{"formula": "polar Pca2₁ phase of Hf0.5Zr0.5O2 with 6.25 cat.% Ce", "case": "coherently strained (111) film, -1% biaxial, disorder represented by one Hf15Zr15Ce2O64 quasirandom cell, single ferroelectric domain, 1-axis long, 3-axis parallel to the fluorite-referenced polarization", "xc": "r²SCAN+rVV10", "remark": "not checked against measurements", "elastic constant C11 [GPa]": 403, "elastic constant C22 [GPa]": 403, "elastic constant C33 [GPa]": 387, "elastic constant C23 [GPa]": 138, "elastic constant C13 [GPa]": 128, "elastic constant C12 [GPa]": 166}
{"formula": "wurtzite-type AlN with zinc substituted on 8.33% and vanadium on 4.17% of the cation sites", "case": "fully relaxed, single Al42Zn4V2N48 SQS, single domain", "xc": "LDA", "remark": "not checked against measurements", "elastic constant C11 [GPa]": 372, "elastic constant C12 [GPa]": 143, "elastic constant C13 [GPa]": 116, "elastic constant C33 [GPa]": 348, "elastic constant C44 [GPa]": 105}